formula	symmetry	system	method	result
MnCs2GeCl6	Amm2	-	r²SCAN+rVV10	magnetic moment 0.00 μB per atom
Be2ZnS3	Imm2	carriers: holes	PBEsol, with the gap widened to HSE06's	electronic permittivity with the gap widened to HSE06's 5.0; static permittivity with the gap widened to HSE06's 7.6
Ge3SbTe4I	P3m1	-	r²SCAN+rVV10	magnetic moment 0.00 μB per atom
Zr3PdS6	P31m	-	r²SCAN	formation energy -1.62 eV per atom
In3LiBr6	P21/c	-	an independent-particle absorption spectrum (r²SCAN+rVV10, shifted to HSE06's gap)	electronic permittivity by independent particles 4.71; long-wave birefringence by independent particles 0.021; long-wave refractive index by independent particles 2.17; spread of the onset of absorption between polarisations 0.31 eV; calculated height of the onset of absorption above the band gap 0.39 eV
Rb2P3	Fmmm	-	r²SCAN	electronic permittivity 4.43
HfPbO3	Pbam	-	r²SCAN	formation energy -2.76 eV per atom
PtGeTe	Pca21	-	r²SCAN	density 10.48 g/cm³; energy above competing phases 14 meV/atom; cohesive energy 4.44 eV/atom